Calculated properties

Sc$_4$InN$_5$ in R$\bar{3}$m, uniaxially strained by +1% along [11$\bar{2}$0]
functional: LDA
volume: 11.3 Å^3/atom